Calculated properties

Ti at the Cu Σ11 (113) symmetric tilt GB with [1-10] tilt axis (fcc), solute concentration at the boundary of 1 atom/0.85 nm² by r²SCAN (remark: only its sign was checked against measurements) -> Rice-Wang change in the work of separation per solute atom (negative if embrittling) (solute at its most stable site on either fracture surface) -0.04 eV, change in the work of separation per area (solute at its most stable site on either fracture surface) -0.01 J/m²
Ta in the Σ5 (001) twist grain boundary of BCC Mo, solute concentration at the boundary of 1 atom/0.99 nm² by PBEsol (remark: only its sign in r2SCAN was checked against measurements) -> Rice-Wang change in the work of separation per solute atom (negative if embrittling) (solute at its most stable site on either fracture surface) 0.12 eV